crystal & case & method & isotropic ¹⁷O hyperfine coupling a [MHz] & axial ¹⁷O hyperfine coupling b (A∥ = a + 2b) [MHz] & quadrupole coupling eQVzz/h of ¹⁷O [MHz] & field-gradient asymmetry η & net spin on the atom (in its Voronoi cell) [electrons] & net p spin on the atom (in its PAW sphere) [electrons] \\
\hline
monoclinic zirconium dioxide & niobium at the zirconium position neighboring silicon at the zirconium position, charge 0, spin 1/2, about C1 symmetry, nucleus: O with 1 Si at 1.68 Å, 2 Zr at 2.36 to 2.82 Å and 1 Nb at 2.51 Å, 2.51 Å from the atom with the most spin & hybrid DFT (HSE06) & -2.80 & -1.49 & -5.26 & 0.11 & 0.014 & 0.001 \\